Simulation summary

Σ3 (111)[1-10] symmetric tilt grain boundary in bcc Mo, stretched perpendicular to the GB plane at 0 K, in-plane lattice parameters fixed, bicrystal of 30 sites, 4.5 Å minimum width, GBs 14 Å apart, energy cutoff of 520 eV, strain measured from the undoped bicrystal length, tension taken as positive by DFT (r2SCAN) → normal component of stress at 18% extension 35.0 GPa, normal component of stress at 21% extension 37.5 GPa, normal component of stress at 21.75% extension 38.0 GPa
the Σ5 (310)[001] symmetric tilt grain boundary in fcc Cu, pulled along its normal at 0 K with the lateral lattice held, 40-site bicrystal 3.6 Å across at its narrowest with boundaries 12 Å apart, 450 eV cutoff, strain counted from the clean bicrystal's length, tension positive by RPBE (remark: not fully relaxed) → normal component of stress at 16.5% extension 8.4 GPa, normal component of stress at 18% extension 8.3 GPa